Simulation summary

single molybdenum adatom on Cu(100) whose surface layer is a quarter Pd by r2SCAN+rVV10 (remark: the added element's arrangement is assumed) => energy change on exchange with a surface atom -0.457 eV
single Co adatom on Ru(0001) covered by one pseudomorphic Au layer by r2SCAN+rVV10 (remark: the added element's arrangement is assumed) => energy change on exchange with a surface atom -1.262 eV
single copper adatom on Ta(110) whose surface layer is a quarter Pb by r2SCAN+rVV10 (remark: the added element's arrangement is assumed) => energy change on exchange with a surface atom -0.362 eV
single copper adatom on W(110) whose surface layer is a quarter Sb by r2SCAN+rVV10 (remark: the added element's arrangement is assumed) => energy change on exchange with a surface atom -1.308 eV